Relaxed structures from a DFT study of interstitial Si near the interface of SiO2 on Si3N4

They can include metastable forms and reference structures, such as a clean host or a free molecule. Learned potentials proposed many of the starting structures, and made any amorphous part.

A periodic cell (H11N81O75Si98, charge +3, net moment 1 μB), relaxed in r2SCAN:
265
Lattice="11.3 0 0 0 11.3 0 0.0291 0.0511 25.4063" pbc="T T T"
O 6.303 10.14 0.142
Si 6.872 8.624 0.244
N 1.8 6.482 0.333
Si 3.21 9.737 0.317
O 10.501 10.583 0.303
O 8.989 5.894 0.377
N 10.714 7.865 0.42
Si 9.641 2.239 0.664
O 4.981 5.932 0.797
N 4.185 8.369 0.824
O 11.075 2.954 0.948
N 1.667 9.274 0.875
Si 1.145 2.017 1.057
Si 6.104 4.799 1.066
N 3.77 11.148 1.1
N 8.292 3.072 1.236
Si 3.472 3.824 1.311
Si 5.5 10.906 1.28
Si 10.021 6.609 1.393
N 6.25 1.037 1.601
O 2.549 2.537 1.672
N 5.081 3.512 1.718
N 9.267 0.861 1.836
N 6.641 7.968 1.841
Si 10.625 11.11 1.861
Si 7.763 1.577 2.036
N 11.219 5.515 1.988
Si 1.544 6.138 1.95
N 0.661 0.885 2.224
N 2.724 4.963 2.331
N 7.11 5.267 2.414
Si 5.034 8.414 2.376
Si 1.305 9.192 2.571
Si 5.513 2.155 2.714
Si 8.032 3.868 2.732
N 5.208 10.05 2.809
Si 7.408 6.901 2.923
N 9.158 7.07 2.924
H 10.266 9.047 2.925
N 10.977 9.767 2.855
Si 3.758 11.016 2.889
N 1.49 7.543 3.067
N 7.086 2.539 3.385
Si 10.988 4.622 3.426
H 3.698 6.819 3.458
N 2.381 10.18 3.514
N 4.305 1.263 3.637
N 0.876 3.434 3.746
N 9.473 3.879 3.688
N 4.442 7.462 3.697
H 9.687 1.5 3.842
Si 0.699 1.702 3.83
Si 2.391 4.241 3.842
N 10.45 1.328 4.48
Si 9.703 6.74 4.55
N 11.187 5.989 4.647
N 6.881 7.219 4.608
N 2.442 5.668 4.73
Si 1.372 6.921 4.706
N 1.942 1.142 4.916
N 3.432 3.514 4.994
Si 3.518 1.852 5.102
Si 1.89 10.711 5.091
H 7.388 2.372 5.186
Si 5.262 7.146 5.167
N 8.552 5.505 5.291
Si 9.042 3.867 5.378
N 0.327 10.389 5.677
Si 10.283 0.293 5.772
N 8.036 2.634 5.944
N 9.283 7.774 5.875
Si 3.313 4.968 5.959
N 4.878 5.635 6.042
Si 7.826 6.83 6
N 1.861 7.703 6.197
N 3.081 10.142 6.235
H 10.91 4.882 6.25
N 8.918 10.669 6.279
H 5.564 10.657 6.43
N 5.09 8.252 6.538
N 10.197 4.23 6.58
N 4.177 1.524 6.687
Si 3.367 8.519 6.766
Si 9.31 9.087 6.919
Si 4.291 11.124 6.967
N 10.736 0.847 7.304
N 2.276 5.167 7.369
N 7.01 6.541 7.447
Si 0.371 10.638 7.374
Si 7.449 2.463 7.547
Si 5.798 5.249 7.453
N 6.061 3.525 7.657
Si 1.832 6.798 7.719
N 7.704 9.152 7.773
Si 7.981 10.889 7.752
N 6.792 0.851 7.938
Si 6.33 8.133 7.861
N 10.769 9.295 7.968
Si 4.659 2.54 8.082
N 1.633 0.212 8.159
N 0.554 3.172 8.234
Si 10.225 3.798 8.231
N 3.175 7.69 8.303
Si 0.525 1.496 8.394
N 8.914 2.714 8.496
Si 1.944 4.063 8.618
N 4.223 10.835 8.706
N 3.238 3.068 8.877
N 4.9 5.525 8.864
N 0.6 6.957 8.94
N 8.875 11.171 9.203
Si 5.655 0.374 9.251
Si 0.258 8.609 9.302
Si 4.286 7.006 9.419
Si 2.605 10.964 9.436
N 10.186 4.895 9.535
N 5.601 8.149 9.474
Si 9.405 1.474 9.594
H 5.274 4.98 9.634
N 5.089 1.865 9.716
N 1.716 9.541 9.885
N 11.095 1.3 9.972
H 9.318 4.912 10.052
N 1.67 4.798 10.167
Si 0.229 5.741 10.175
Si 3.558 2.292 10.414
N 6.445 10.673 10.364
N 2.42 0.98 10.695
Si 8.049 11.19 10.686
Si 5.858 9.14 10.839
N 10.909 8.7 10.891
N 8.442 1.585 11
N 3.823 6.485 11.007
H 8.781 7.08 11.012
Si 2.894 5.005 11.343
Si 0.659 0.874 11.372
Si 1.174 9.219 11.473
N 3.658 3.475 11.713
Si 9.967 7.552 11.737
N 11.142 6.248 11.813
O 7.017 8.71 11.937
N 4.446 9.178 11.942
Si 3.735 7.62 12.271
N 0.945 10.68 12.297
N 8.679 10.761 12.258
N 2.026 8.009 12.429
Si 9.087 1.178 12.506
N 10.784 1.6 12.607
O 2.223 5.421 12.785
O 5.686 4.66 12.893
Si 1.115 6.598 12.915
Si 7.45 9.883 12.996
Si 4.538 3.516 13.233
N 6.067 10.976 13.193
N 9.619 8.197 13.294
Si 4.54 10.245 13.311
H 10.175 9.029 13.47
O 5.376 2.182 13.588
N 4.784 7.02 13.64
O 3.237 11.122 13.634
O 8.037 1.624 13.703
Si 6.125 5.888 13.837
Si 1.643 10.75 13.835
O 7.561 6.687 13.86
Si 6.514 1.149 13.992
Si 0.127 1.923 14.134
O 1.263 3.063 14.154
O 0.739 6.87 14.487
Si 8.484 7.884 14.517
O 3.649 3.763 14.614
O 0.865 0.567 14.663
O 1.524 9.42 14.725
N 7.552 9.354 14.656
Si 4.541 7.716 15.135
N 4.755 9.5 15.104
O 10.292 2.309 15.196
O 6.24 5.147 15.284
Si 2.282 3.309 15.405
Si 1.486 7.969 15.418
O 6.425 0.533 15.533
Si 6.352 10.204 15.539
O 3.034 7.48 15.634
O 9.17 7.764 15.965
O 2.434 1.885 16.245
O 5.615 7.35 16.317
O 1.568 4.386 16.436
Si 6.377 5.911 16.696
Si 10.254 2.084 16.79
O 10.549 5.797 16.812
O 0.908 8.197 16.896
Si 4.166 9.488 16.979
O 8.743 1.689 17.115
O 0.047 0.99 17.245
Si 9.347 6.776 17.242
O 5.883 10.017 17.241
O 7.858 6.091 17.302
Si 1.645 0.957 17.37
Si 0.276 4.702 17.421
O 1.927 10.614 17.468
O 10.655 3.398 17.602
O 5.484 5.109 17.719
Si 1.181 9.258 18.111
O 4.668 2.808 18.362
Si 8.019 1.847 18.537
O 6.919 0.686 18.574
O 2.227 1.598 18.741
O 7.258 3.263 18.655
O 9.68 7.494 18.662
O 11.036 9.711 18.663
O 4.375 0.223 18.814
Si 5.781 3.924 18.766
Si 5.846 10.882 18.766
O 0.659 5.179 18.898
Si 3.777 1.724 19.163
O 2.059 8.461 19.232
Si 9.973 8.843 19.544
O 9.087 1.485 19.672
O 8.537 9.548 19.764
O 6.045 9.877 19.985
O 5.692 4.659 20.181
O 3.817 6.604 20.199
Si 0.745 5.015 20.514
Si 2.491 7.508 20.513
O 3.923 2.172 20.69
O 1.847 3.848 20.724
Si 7.411 9.847 20.907
O 1.304 6.484 20.967
O 10.638 8.776 21.024
Si 4.812 5.662 21.099
Si 9 1.018 21.228
O 10.652 4.578 21.271
O 7.685 0.057 21.467
Si 3.123 3.295 21.548
O 10.256 0.078 21.588
O 2.903 8.496 21.731
O 8.96 2.444 21.984
O 3.975 4.599 21.998
O 5.791 6.588 21.958
O 7.297 8.73 22.052
Si 10.858 9.979 22.133
Si 10.044 3.576 22.443
O 1.131 10.293 22.369
O 2.658 2.476 22.828
Si 6.814 7.406 22.896
O 11.279 2.683 22.962
Si 2.196 9.235 22.978
O 8.091 6.481 23.277
O 10.122 9.464 23.471
Si 1.385 2.937 23.682
O 9.333 4.325 23.697
O 1.428 4.622 23.742
O 1.271 8.168 23.783
O 3.67 6.553 23.993
O 3.231 9.844 24.074
Si 8.325 5.356 24.436
N 6.106 7.781 24.404
Si 2.531 5.506 24.564
H 9.576 1.774 24.708
O 1.47 1.869 24.901
O 6.904 4.77 25.009
Si 4.688 7.171 25.133
Si 9.956 9.263 25.064
O 3.345 4.237 25.171
O 8.44 8.876 25.336
Si 1.073 7.997 25.374

A periodic cell (H11N81O75Si98, charge +4), relaxed in r2SCAN:
265
Lattice="11.3 0 0 0 11.3 0 0.0291 0.0511 25.4063" pbc="T T T"
O 6.284 10.111 0.117
Si 6.851 8.593 0.235
N 1.782 6.436 0.313
Si 3.192 9.706 0.287
O 10.487 10.561 0.329
O 9.001 5.847 0.379
N 10.706 7.843 0.439
Si 9.641 2.22 0.667
O 4.962 5.904 0.799
N 4.166 8.339 0.802
O 11.085 2.93 0.927
N 1.657 9.246 0.861
Si 1.149 1.991 1.062
Si 6.096 4.781 1.068
N 3.764 11.12 1.079
N 8.296 3.059 1.241
Si 3.471 3.8 1.316
Si 5.499 10.894 1.253
Si 10.014 6.583 1.397
N 6.253 1.016 1.598
O 2.547 2.517 1.689
N 5.081 3.491 1.72
N 6.618 7.945 1.838
N 9.269 0.852 1.853
Si 1.543 6.117 1.942
Si 10.62 11.098 1.881
Si 7.765 1.563 2.041
N 11.218 5.5 1.995
N 0.66 0.871 2.236
N 2.727 4.95 2.328
N 7.1 5.253 2.417
Si 5.011 8.386 2.357
Si 1.303 9.178 2.561
Si 5.518 2.139 2.712
Si 8.031 3.858 2.734
N 5.183 10.032 2.776
Si 7.404 6.886 2.915
N 9.149 7.06 2.921
H 10.269 9.026 2.918
N 10.979 9.75 2.869
Si 3.745 11.016 2.876
N 1.499 7.531 3.052
N 7.087 2.523 3.386
Si 10.986 4.625 3.438
H 3.682 6.811 3.47
N 2.377 10.175 3.504
N 4.307 1.251 3.629
N 9.467 3.891 3.694
N 4.431 7.453 3.696
H 9.687 1.53 3.848
Si 0.702 1.708 3.83
N 0.875 3.438 3.755
Si 2.391 4.241 3.842
N 10.453 1.342 4.476
N 11.187 6.006 4.65
Si 9.7 6.753 4.553
N 6.876 7.217 4.61
N 2.441 5.673 4.723
Si 1.374 6.929 4.697
N 1.952 1.151 4.906
N 3.436 3.521 4.999
Si 3.528 1.855 5.095
Si 1.896 10.723 5.081
H 7.397 2.391 5.188
Si 5.255 7.14 5.162
N 8.562 5.532 5.306
Si 9.044 3.893 5.383
N 0.337 10.412 5.679
Si 10.291 0.317 5.772
N 8.042 2.661 5.945
N 9.278 7.811 5.865
Si 3.305 4.98 5.959
Si 7.835 6.851 6.009
N 4.869 5.655 6.054
H 10.925 4.906 6.242
N 1.87 7.728 6.181
N 3.098 10.169 6.222
N 8.931 10.704 6.292
N 5.092 8.246 6.54
H 5.577 10.637 6.457
N 10.228 4.234 6.571
N 4.206 1.534 6.669
Si 3.363 8.552 6.753
Si 9.325 9.118 6.923
Si 4.305 11.141 6.978
N 10.76 0.887 7.291
N 2.266 5.211 7.359
Si 0.389 10.671 7.374
Si 7.455 2.495 7.546
Si 5.797 5.279 7.475
N 7.016 6.566 7.454
N 6.064 3.56 7.65
Si 1.826 6.845 7.718
N 7.729 9.183 7.782
Si 8.003 10.926 7.774
N 6.808 0.884 7.932
Si 6.366 8.158 7.894
N 10.779 9.339 7.975
Si 4.667 2.563 8.062
N 1.648 0.248 8.161
N 0.541 3.214 8.238
Si 10.213 3.848 8.232
N 3.183 7.74 8.296
Si 0.535 1.526 8.399
N 8.915 2.76 8.495
Si 1.948 4.108 8.608
N 4.232 10.869 8.71
N 3.232 3.094 8.832
N 4.888 5.572 8.873
N 0.606 7.021 8.939
N 8.904 11.239 9.212
Si 5.673 0.405 9.254
Si 0.263 8.671 9.329
Si 4.298 7.066 9.441
N 10.178 4.961 9.514
N 5.63 8.185 9.479
Si 2.621 11.012 9.451
Si 9.417 1.543 9.615
H 5.25 5.023 9.648
N 5.095 1.902 9.693
N 1.72 9.6 9.905
N 11.117 1.361 9.979
H 9.303 5.006 10.02
N 1.66 4.846 10.137
Si 0.221 5.803 10.166
N 6.499 10.699 10.316
Si 3.57 2.347 10.386
N 2.432 1.046 10.689
Si 8.081 11.247 10.712
N 10.911 8.775 10.912
Si 5.899 9.185 10.857
N 8.477 1.653 11.021
N 3.801 6.565 11.012
H 8.774 7.163 11.018
Si 2.883 5.088 11.31
Si 0.688 0.936 11.397
Si 1.175 9.296 11.508
N 3.701 3.574 11.632
N 11.135 6.323 11.785
Si 9.954 7.627 11.76
O 7.079 8.801 11.944
N 4.491 9.215 11.904
Si 3.752 7.696 12.308
N 0.955 10.759 12.335
N 8.75 10.829 12.263
Si 9.126 1.247 12.537
N 2.031 8.096 12.451
N 10.852 1.678 12.644
O 2.164 5.467 12.726
O 5.772 4.826 12.784
Si 1.107 6.68 12.888
Si 7.489 9.989 13.02
N 6.118 11.111 13.041
Si 4.64 3.682 13.093
N 9.642 8.218 13.34
Si 4.652 10.26 13.312
H 10.199 9.048 13.527
O 5.395 2.332 13.585
O 3.295 11.103 13.563
O 8.053 1.709 13.704
N 4.658 7.071 13.72
Si 6.054 6.031 13.836
Si 6.515 1.207 13.946
O 7.484 6.819 13.883
Si 1.723 10.816 13.86
Si 0.236 2.006 14.158
O 1.211 3.293 14.229
O 3.679 4.158 14.382
O 0.751 6.921 14.458
Si 8.453 7.972 14.545
O 1.193 0.795 14.69
N 7.635 9.49 14.671
O 1.354 9.546 14.798
N 4.899 9.544 14.887
O 10.346 2.155 15.224
O 6.183 5.196 15.245
Si 4.49 7.931 15.215
Si 2.325 3.812 15.266
Si 1.445 8.043 15.409
O 6.384 0.558 15.466
Si 6.327 10.198 15.613
O 2.984 7.71 15.733
O 9.077 7.681 16.009
O 3.026 2.664 16.247
Si 4.665 2.739 16.341
O 1.562 4.793 16.347
O 5.5 7.354 16.375
Si 6.239 5.94 16.673
Si 10.322 2 16.809
O 10.298 5.574 16.898
O 0.728 8.014 16.863
O 8.796 1.775 17.183
O 6.211 9.916 17.216
O 11.22 0.682 17.279
Si 9.185 6.682 17.277
Si 0.282 4.735 17.403
O 7.68 6.058 17.387
O 11.104 3.191 17.523
O 5.376 4.948 17.627
O 1.908 10.219 17.767
Si 1.332 0.373 17.852
Si 1.074 8.841 18.198
O 4.614 2.731 18.331
O 4.368 0.107 18.62
O 6.819 0.7 18.606
O 2.205 1.449 18.598
Si 7.981 1.778 18.566
Si 5.862 10.722 18.573
O 7.239 3.22 18.663
O 9.572 7.353 18.716
Si 5.8 3.898 18.777
O 11.005 9.49 18.766
O 0.603 5.179 18.916
Si 3.777 1.511 19.111
O 1.95 8.033 19.255
Si 9.854 8.687 19.61
O 9.044 1.412 19.705
O 8.47 9.483 19.767
O 5.972 9.849 19.925
O 5.685 4.581 20.187
O 3.791 6.425 20.294
Si 0.699 4.873 20.516
O 3.861 2.003 20.614
O 1.818 3.692 20.632
Si 2.451 7.281 20.613
Si 7.3 9.784 20.869
O 1.29 6.264 21.129
O 10.506 8.622 21.098
O 10.608 4.404 21.246
Si 4.798 5.513 21.179
Si 8.934 0.91 21.253
Si 3.067 3.135 21.498
O 7.617 11.266 21.486
O 10.207 11.268 21.557
O 2.856 8.38 21.73
O 8.91 2.322 22.037
O 3.971 4.382 21.995
O 5.784 6.409 22.046
O 7.188 8.641 21.998
Si 10.794 9.874 22.135
O 1.082 10.188 22.297
Si 9.995 3.462 22.465
O 2.571 2.316 22.761
Si 6.794 7.337 22.9
O 11.233 2.593 23.013
Si 2.155 9.166 22.953
O 8.104 6.466 23.295
O 10.092 9.437 23.51
Si 1.364 2.845 23.679
O 9.297 4.267 23.687
O 1.441 4.526 23.72
O 1.23 8.12 23.779
O 3.654 6.49 23.977
O 3.188 9.802 24.042
Si 8.323 5.322 24.439
N 6.089 7.74 24.403
Si 2.513 5.443 24.553
H 9.556 1.736 24.722
O 1.498 1.807 24.916
O 6.895 4.753 25.013
Si 4.667 7.127 25.119
Si 9.938 9.24 25.099
O 3.341 4.191 25.173
Si 1.055 7.959 25.371
O 8.427 8.842 25.376

A periodic cell (H11N81O75Si98, charge +4), relaxed in r2SCAN:
265
Lattice="11.3 0 0 0 11.3 0 0.0291 0.0511 25.4063" pbc="T T T"
O 6.29 10.134 0.12
Si 6.882 8.624 0.231
N 1.807 6.469 0.32
Si 3.208 9.73 0.283
O 10.538 10.586 0.313
O 8.979 5.905 0.384
N 10.724 7.868 0.422
Si 9.649 2.243 0.651
O 4.988 5.94 0.809
N 4.183 8.363 0.797
O 11.085 2.951 0.949
N 1.683 9.257 0.875
Si 1.156 2.018 1.051
Si 6.11 4.799 1.063
N 3.775 11.14 1.095
N 8.303 3.073 1.242
Si 3.481 3.822 1.308
Si 5.511 10.916 1.254
Si 10.022 6.614 1.386
N 6.261 1.034 1.608
O 2.56 2.534 1.677
N 5.089 3.511 1.723
N 9.278 0.86 1.834
N 6.634 7.976 1.843
Si 1.549 6.133 1.938
Si 10.639 11.117 1.864
Si 7.78 1.579 2.039
N 11.221 5.52 1.988
N 0.679 0.887 2.226
N 2.732 4.964 2.33
N 7.111 5.267 2.418
Si 5.021 8.395 2.353
Si 1.314 9.185 2.568
Si 5.526 2.161 2.717
Si 8.041 3.872 2.735
N 5.184 10.046 2.771
Si 7.414 6.898 2.914
N 9.159 7.079 2.919
H 10.277 9.051 2.929
N 10.992 9.768 2.858
Si 3.75 11.038 2.888
N 1.503 7.54 3.066
N 7.097 2.537 3.389
Si 10.994 4.624 3.423
H 3.685 6.819 3.448
N 2.388 10.184 3.51
N 4.316 1.263 3.637
N 0.884 3.438 3.748
N 9.481 3.884 3.692
N 4.433 7.457 3.686
Si 0.709 1.708 3.823
Si 2.397 4.243 3.837
H 9.694 1.539 3.85
N 10.461 1.329 4.47
Si 9.702 6.739 4.545
N 11.19 5.994 4.646
N 6.872 7.223 4.604
N 2.444 5.668 4.734
Si 1.372 6.919 4.704
N 1.953 1.144 4.912
N 3.44 3.515 4.995
Si 3.528 1.854 5.104
Si 1.895 10.716 5.088
H 7.404 2.395 5.181
Si 5.253 7.131 5.152
N 8.558 5.52 5.281
Si 9.056 3.892 5.386
N 0.334 10.395 5.674
Si 10.289 0.301 5.762
N 8.049 2.654 5.944
N 9.277 7.789 5.859
Si 3.31 4.964 5.961
N 4.874 5.639 6.048
Si 7.831 6.831 5.992
N 1.862 7.702 6.202
N 3.086 10.143 6.232
H 10.93 4.889 6.26
N 8.925 10.681 6.271
H 5.566 10.636 6.437
N 5.082 8.233 6.535
N 10.227 4.223 6.587
N 4.188 1.522 6.687
Si 3.356 8.523 6.768
Si 9.313 9.096 6.907
Si 4.295 11.123 6.971
N 10.749 0.861 7.29
N 2.283 5.168 7.375
N 7.014 6.542 7.441
Si 0.375 10.644 7.371
Si 7.458 2.476 7.54
Si 5.802 5.251 7.462
N 6.064 3.53 7.655
Si 1.832 6.798 7.725
Si 7.99 10.9 7.744
N 7.709 9.161 7.759
N 6.802 0.862 7.927
Si 6.35 8.13 7.865
N 10.769 9.301 7.96
Si 4.668 2.539 8.087
N 1.64 0.219 8.156
Si 10.227 3.819 8.24
N 0.56 3.188 8.252
N 3.187 7.687 8.307
Si 0.534 1.504 8.384
N 8.919 2.733 8.496
Si 1.962 4.075 8.636
N 4.23 10.836 8.705
N 3.246 3.067 8.884
N 4.9 5.524 8.871
N 0.603 6.96 8.942
Si 5.671 0.374 9.243
N 8.901 11.187 9.182
Si 0.248 8.612 9.298
Si 4.298 7.004 9.442
Si 2.612 10.967 9.433
N 5.619 8.137 9.461
Si 9.41 1.493 9.589
N 10.199 4.905 9.555
H 5.274 4.972 9.637
N 5.1 1.861 9.719
N 1.72 9.539 9.865
N 11.108 1.318 9.962
H 9.335 4.916 10.079
N 1.691 4.817 10.176
Si 0.244 5.752 10.197
N 6.487 10.648 10.302
Si 3.573 2.298 10.428
N 2.434 0.981 10.701
Si 8.076 11.185 10.67
Si 5.891 9.134 10.812
N 10.915 8.701 10.896
N 8.449 1.585 10.991
N 3.848 6.496 11.039
H 8.799 7.071 11.021
Si 0.672 0.897 11.366
Si 2.912 5.014 11.364
Si 1.19 9.203 11.454
N 3.651 3.471 11.731
N 11.166 6.262 11.835
Si 9.973 7.551 11.759
O 7.029 8.723 11.932
N 4.453 9.18 11.886
N 8.723 10.753 12.234
Si 3.746 7.628 12.32
N 0.997 10.682 12.266
N 2.035 8.028 12.43
Si 9.097 1.174 12.497
N 10.801 1.59 12.602
O 2.238 5.433 12.801
Si 1.138 6.616 12.945
O 5.573 4.736 12.961
Si 7.468 9.914 12.982
N 6.103 11.055 13.023
Si 4.66 10.223 13.216
Si 4.494 3.535 13.285
N 9.608 8.171 13.319
H 10.171 8.989 13.528
O 5.365 2.213 13.615
O 8.041 1.625 13.683
N 4.692 7.106 13.759
Si 1.607 10.734 13.808
O 3.309 11.111 13.761
Si 6.513 1.156 13.94
Si 6.028 5.951 13.926
O 7.479 6.725 13.873
Si 0.099 1.923 14.151
O 1.157 3.128 14.214
O 0.816 6.906 14.522
Si 8.436 7.89 14.529
O 0.924 0.591 14.635
O 3.575 3.724 14.649
N 7.547 9.396 14.637
O 1.605 9.446 14.747
N 4.801 9.613 14.973
O 10.223 2.15 15.201
O 6.181 5.183 15.345
Si 4.513 7.863 15.28
O 6.343 0.496 15.457
Si 2.191 3.363 15.463
Si 1.504 7.999 15.505
Si 6.426 10.158 15.696
Si 3.79 10.995 15.685
O 3.046 7.644 15.866
O 9.094 7.777 15.984
O 2.274 1.952 16.326
O 5.662 7.435 16.336
O 1.525 4.481 16.458
Si 10.182 2.023 16.813
O 10.491 5.827 16.831
Si 6.328 5.97 16.753
O 0.786 8.256 16.902
O 8.674 1.627 17.145
O 11.277 0.952 17.322
Si 9.289 6.802 17.275
O 6.134 9.973 17.271
Si 0.202 4.717 17.429
O 7.814 6.105 17.358
Si 1.571 0.951 17.477
O 10.604 3.39 17.512
O 1.896 10.608 17.5
O 5.414 5.162 17.758
Si 1.161 9.261 18.148
O 4.618 2.804 18.345
Si 7.929 1.837 18.562
O 7.213 3.285 18.589
O 6.802 0.727 18.692
Si 5.73 3.925 18.748
O 9.648 7.523 18.682
O 11.038 9.727 18.741
Si 5.812 10.797 18.684
O 4.341 0.172 18.752
O 2.208 1.574 18.816
O 0.573 5.133 18.922
Si 3.795 1.664 19.16
O 2.066 8.414 19.2
Si 9.939 8.862 19.575
O 9.02 1.526 19.697
O 8.517 9.586 19.778
O 6.001 9.858 19.977
O 5.671 4.615 20.191
O 3.816 6.579 20.221
Si 0.732 4.99 20.529
Si 2.489 7.485 20.499
O 3.948 2.142 20.685
O 1.845 3.829 20.724
Si 7.354 9.861 20.892
O 1.299 6.463 20.959
Si 4.806 5.626 21.109
O 10.591 8.763 21.062
Si 8.946 1.018 21.24
O 10.65 4.557 21.31
O 7.642 0.053 21.498
Si 3.13 3.26 21.529
O 10.217 0.084 21.588
O 2.878 8.495 21.712
O 8.934 2.432 22.029
O 3.964 4.568 22.014
O 5.792 6.543 21.979
O 7.272 8.726 22.04
Si 10.822 9.989 22.133
O 1.099 10.299 22.37
Si 10.033 3.552 22.465
O 2.649 2.438 22.809
Si 6.819 7.397 22.87
Si 2.174 9.242 22.948
O 11.262 2.654 22.993
O 8.101 6.486 23.282
O 10.103 9.48 23.488
Si 1.387 2.908 23.666
O 9.341 4.314 23.729
O 1.435 4.592 23.748
O 1.27 8.169 23.776
O 3.677 6.539 23.984
O 3.215 9.851 24.053
Si 8.329 5.357 24.434
N 6.123 7.769 24.404
Si 2.54 5.485 24.546
H 9.577 1.765 24.704
O 1.492 1.855 24.904
O 6.907 4.769 25.013
Si 4.7 7.152 25.112
Si 9.966 9.274 25.072
O 3.369 4.234 25.171
Si 1.076 7.98 25.357
O 8.455 8.903 25.4
